{"compound": "P21/c monoclinic ZrO2 with cation-site Al (12.5%) and anion-site F (6.25%)", "system": "cell and ions relaxed to zero stress, single Zr28Al4O60F4 SQS cell", "method": "r2SCAN+rVV10", "effective coordination number of fluorine": 1.9, "mean bond distance of F to its bonded neighbours [Å]": 2.070}
{"compound": "beta-Si3N4", "space_group": "P6_3/m, No. 176", "system": "magnesium dopant on a silicon site, charge 0, spin 1, about Cs symmetry, nucleus: Si with 4 N at 1.72 to 1.73 Å, 4.12 Å from the atom with the most spin, mean of 3 alike", "method": "HSE06", "remark": "the isotropic part lacks core polarization", "²⁹Si isotropic hyperfine coupling constant [MHz]": 13.7, "b(²⁹Si) (A∥ = a + 2b) [MHz]": 0.15}
{"compound": "TaN", "space_group": "P-62m, No. 189", "system": "Cl bound to the Ta vacancy, energetically preferred Ta site, 1 Ta and 6 N around Cl, vacancy creation energy counted, Cl supplied by HCl giving off H2, removed Ta transferred to its elemental reservoir", "method": "PBEsol on rescaled r2SCAN geometries", "remark": "not checked against measurements", "solution energy without ZPE correction [eV]": 6.72, "solution energy including r2SCAN zero-point energy [eV]": 6.73}
{"compound": "the gas-phase reaction BMe2(NiPr2) → BHMe2 + iPrN=CMe2", "method": "CCSD(T)//PBE0-D3(BJ)", "remark": "not checked against measurements", "enthalpy of activation, ΔH‡, at T = 298 K for one step [kJ mol⁻¹]": 207.5}
{"compound": "B3-type Al0.83Sc0.17N with Gd at 4.17% cation-site occupancy", "system": "cell and ions relaxed to zero stress, single Al38Sc8Gd2N48 SQS cell", "method": "LDA", "remark": "not checked against measurements", "unit-cell parameter a [Å]": 4.456}
{"compound": "B4 ZnO", "system": "copper-vacancy pair (Cu_Zn–v_Zn), charge +1, spin 2, about C1 symmetry, nucleus: O with 3 Zn at 1.90 to 1.91 Å, 3.77 Å from the atom with the most spin", "method": "HSE06", "remark": "the ground state is unsure; sensitive to the k-mesh", "isotropic ¹⁷O hyperfine constant A_iso [MHz]": -2.85, "anisotropic part b of the ¹⁷O hyperfine interaction (A∥ = a_iso + 2b) [MHz]": -2.78, "¹⁷O C_Q [MHz]": 2.20, "nuclear quadrupole coupling asymmetry η": 0.05, "net spin within the atom's Voronoi cell [electrons]": 0.069, "N_s↑ − N_s↓ in the atom's PAW sphere [electrons]": 0.002}
{"compound": "CO2(a) → CO(a) + O(a) on the Rh(111) surface with a preadsorbed oxygen density of 6.0 atoms/nm²", "system": "A = 1.01 nm²", "method": "r2SCAN+rVV10//rev-vdW-DF2", "remark": "not checked against measurements; the slab's lower magnetic state isn't used", "reaction energy for separately adsorbed reactants and products [eV]": -0.23}
{"compound": "CH3O on the (10-15) surface of ruthenium", "method": "RPBE//rev-vdW-DF2", "remark": "the same calculation in rev-vdW-DF2 missed its lab check", "E_f [CH4(g)/H2O(g)/H2(g) reference] [eV]": 0.65}
{"compound": "an isolated pair of neutral Ne and Tl atoms", "system": "lowest electronic state found, relative to the separate atoms", "method": "scalar-relativistic ωB97M-V", "remark": "not checked against measurements", "interatomic potential at 0.6 Å [eV]": 699.2, "interatomic potential at 0.7 Å [eV]": 412.4, "interatomic potential at 0.8 Å [eV]": 254.5}
{"compound": "InGaZnO4 in the amorphous phase", "system": "In atom (bonded to 5 O; 3.94 Å from the defect) at an O vacancy holding one H (charge +1; as H on metal; the missing O was bonded to 2 In, 1 Ga and 1 Zn; nearest metals Ga at 2.0 Å, In at 2.3 Å, Zn at 2.3 Å, In at 2.4 Å and Zn at 3.3 Å)", "method": "LAK on r2SCAN geometries", "remark": "such values missed their lab check, which had only other elements; a learned potential made the glass", "quadrupole coupling constant C_Q of ¹¹⁵In [MHz]": -218}
{"compound": "gas-phase dissociation GaMe2(AsH3) → GaMe(AsH3) + CH3", "method": "r2SCAN-D4//ωB97X-D3(BJ)", "remark": "not checked against measurements", "bond dissociation energy at 0 K [eV]": 1.59}
{"compound": "pristine platinum (111) surface", "system": "one impact of a neutral 14.3 eV Xe atom, projectile launched 45° from the normal, aimed to miss one top-layer platinum atom by 1.37 Å and another by 0.74 Å, 0 K substrate, depths taken from the highest host atom, negative above it", "method": "r2SCAN molecular dynamics", "remark": "one trajectory, not a mean", "E_k(projectile) at t = 83.8 fs [eV]": 8.01, "E_k(projectile) at t = 91.5 fs [eV]": 7.41, "E_k(projectile) at t = 147.8 fs [eV]": 8.54, "E_k(projectile) at t = 202.4 fs [eV]": 8.76, "E_k(projectile) at t = 238.6 fs [eV]": 8.76, "E_k(projectile) at t = 293 fs [eV]": 8.70}